Computed values

Formula  Space group  Functional  Density [g/cm³]  Mean distance to the nearest neighbour [Å]  Mean distance from Se to its 4 nearest neighbours [Å]  Mean distance from Te to its 4 nearest neighbours [Å]
La2TeSeCl2  Pmm2  r2SCAN+D3(BJ)  4.405  2.906  3.081  3.133